Calculated properties

r²SCAN on r²SCAN+rVV10 geometries run on amorphous Al2O3 surface with OH at an areal density of 7.2 nm⁻², Cl atom (bonded to 3 F) of intact adsorbed ClF3, coverage 0.90 per nm² (remark: one small patch, and a learned potential made the glass; the surface is metastable, as it has a lower form; at best metastable, as a reacted form is lower; less sure, as electrons probably drifted into a level that the hole pulls down) finished: Bader charge of Cl with the core hole (hole charge included) = 1.14 e, core-hole-induced increase in the adsorbate's Bader electron count (overestimates CT) = 0.64
r²SCAN on r²SCAN+rVV10 geometries run on clean m-HfO2(-111), Cl atom (in Cl3Si; bonded to Si) of reacted SiCl4 (split into Cl3Si (on Hf and O) and Cl (on Hf)), coverage 0.76 per nm² (remark: other products may be lower) finished: net Bader charge of the chlorine atom in the ground state = -0.72 e, Bader charge of Cl with the core hole (hole charge included) = 0.05 e, core-hole-induced increase in the adsorbate's Bader electron count (overestimates CT) = 0.17
r²SCAN on r²SCAN+rVV10 geometries run on Ru(0001) (clean surface), Cl atom (in Cl3W; bonded to W, and to Ru of the surface) of the adsorbed product of the step WCl4* → WCl3* + Cl* (earlier: WCl5 dissociates at its bond to Cl), coverage 0.99 per nm² (remark: the product may have lower forms) finished: net Bader charge of the chlorine atom in the ground state = -0.51 e, Bader charge of Cl with the core hole (hole charge included) = -0.02 e, core-hole-induced increase in the adsorbate's Bader electron count (overestimates CT) = 0.76
r²SCAN on r²SCAN+rVV10 geometries run on Ir(111) (clean surface), Cl atom (in Cl5W; bonded to W) of reacted WCl6 (split into Cl5W (on Ir) and Cl (on Ir)), coverage 0.98 per nm² (remark: other products may be lower; a charge-transfer final state, so the main line may lie higher) finished: Bader charge of Cl with the core hole (hole charge included) = 0.03 e, core-hole-induced increase in the adsorbate's Bader electron count (overestimates CT) = 0.95
r²SCAN on r²SCAN+rVV10 geometries run on α-cristobalite SiO2 (101) with silanol number α_OH = 4.9 nm⁻² (single silanols), Cl atom (in Cl2H2NSi; bonded to Si; one of 2 alike) of the adsorbed product of the step O-SiCl3* + NH3 → O-SiCl2(NH2)* + HCl (earlier: SiCl4 binds at O-H and loses Cl as HCl), coverage 0.61 per nm² (remark: the product may have lower forms) finished: net Bader charge of the chlorine atom in the ground state = -0.75 e, Bader charge of Cl with the core hole (hole charge included) = 0.03 e, core-hole-induced increase in the adsorbate's Bader electron count (overestimates CT) = 0.10, max–min spread in initial-state Cl 2p3/2 chemical shifts among like atoms = 0.10 eV